Computed values

At the r²SCAN level, ordered GaP0.5As0.5 (P3m1) (remark: without LO-TO splitting) shows a maximum zone-center phonon frequency (no LO-TO splitting) of 357 1/cm.
At the HSE06@PBE level, a two-dimensional structure of GaOCl shows a theoretical band-gap energy of 2.45 eV.
According to PBEsol+D3(BJ), ordered AlAs0.5Sb0.5 (R3m) has a second-order elastic constant C13 of 35.22 GPa, a second-order elastic constant C33 of 124.9 GPa and a second-order elastic constant C44 of 28.80 GPa.
At the PET-OMat-S (machine-learned potential) level, GeSn2N4 (Pm) shows an average volume per atom of 15.3 Å³/atom.
At the PW91 level, LiRhPtBi (F-43m) shows a density of states within about 0.2 eV of the Fermi energy of 0.872 states/eV per atom and a mean Fermi speed of 2.848 10⁵ m/s.
At the rev-vdW-DF2 level, ordered Ge0.5Sn0.5VC (P3m1) shows a volumetric mass density of 5.581 g cm⁻³, a mean nearest-neighbour distance of 2.100 angstrom, a lattice parameter a of 3.146 angstrom, a cell length c of 11.01 angstrom and a d_avg (V site to first-shell neighbours) of 1.938 angstrom.
At the GGA-PBEsol level, Co2ZrSnH6 (Amm2) (+1.6% biaxial strain in the (001) plane) shows a net magnetic moment μ of 0.04 μB per atom.
According to GGA-PBEsol, NbNi4 (I4/m) has a formation energy of -0.23 eV per atom.
According to GGA-PBE, Hf3SnO8 (Pmm2) (+2% strain along the [100] axis, no transverse cell relaxation) has an electron effective mass of 0.44 m_e.
According to GGA-PBEsol, FeCo2 (R3m) (-1.5% equibiaxial strain in (10-10)) has a net magnetic moment μ of 1.78 μB per atom.
At the LDA level, PbSi3C3Sn (P3m1) (remark: doubtful) shows a density of states within about 0.4 eV of the Fermi energy of 0.206 states/eV per atom.
According to PET-OMat-S (machine-learned potential), HfNb3N4 (C2/c) has a formation energy of -1.25 eV per atom.